{"compound": "Sb4SeS", "space_group": "P-3m1", "method": "r2SCAN+rVV10", "density of states within about 0.4 eV of the Fermi energy [states/eV per atom]": 0.468}